| compound | space group | case | theory | result |
|---|---|---|---|---|
| hexagonal ThRhAl | #189 | - | PBEsol | computed band gap 0.00 eV |
| triclinic ordered Sn₀.₂₅Ge₀.₂₅Si₀.₅O₂ | #2 | - | WC | mean electron effective mass 0.32 electron masses |
| HfTiN2 | P4/mmm | As substituting for N (next to 4 Hf and 2 Ti), 12.5% As | PBEsol | lattice constant a 3.220 Å; lattice constant c 4.434 Å; mean distance from the doped site to its 6 nearest neighbours 2.421 Å; change in volume per atom 9.772 % |
| anti-NiAs-type NbN | - | - | LDA (VWN) | density of states within about 0.4 eV of the Fermi level 0.218 states/eV per atom |
| hexagonal ZrN | #194 | (101̄0) surface plane, thickness t = 11.0 Å | PBE | density of states within about 0.2 eV of the Fermi level 0.394 states/eV per atom |
| trigonal Cd₃S₂Se | #156 | (112̄0) surface plane, thickness t = 8.5 Å | PBE | electron affinity 4.36 eV |
| trigonal LaYO₃ | #164 | lanthanum-site strontium, 1/6 substitution | r2SCAN | lattice constant a 3.818 Å; lattice constant c 11.99 Å; mean distance from the doped site to its 7 nearest neighbours 2.687 Å; change in volume per atom 1.164 % |
| monoclinic In₃Sn | #8 | (010) surface plane, thickness t = 8.3 Å | PET-OMat-S (machine-learned potential) | surface energy 0.24 J/m² |
| orthorhombic ordered Mg₀.₁₂₅Zn₀.₈₇₅O | #38 | oxygen-site nitrogen (site 3 of 5), 6.25% N doping | HSE06 | computed widest gap near the Fermi level 1.566 eV; computed gap between filled and empty levels 0.000 eV; net spin moment of the cell 1 μB; largest spin moment on one atom 0.494 μB |
| orthorhombic NbW₂MoSe₈ | #25 | selenium-site tellurium (next to 2 Mo and 1 W), 1/16 substitution | PBE+D3(BJ) | substitution energy 0.68 eV |
| B2 CoFe | Pm-3m | (110) surface, 8.0 Å film | revPBE | density of states within about 0.2 eV of the Fermi level 0.618 states/eV per atom; spin polarisation near the Fermi level -60.28 %; largest spin moment on one atom 2.901 μB |
| tetragonal Zr₂Si | #140 | (100) surface plane, thickness t = 9.8 Å | PBEsol | work function 2.93 eV |